Computed values

VN (No. 187), F interstitial defect (F_i), most stable site, F next to 3 V and 6 N / r2SCAN / d_min(F-V) 1.79 Å / d_min(F-N) 2.19 Å / distance from F to the nearest ideal V lattice site 1.58 Å